Calculations on TaWTe$_4$ (R3m) with DFT (r2SCAN) yield a theoretical VBM–CBM gap of 0.00 eV.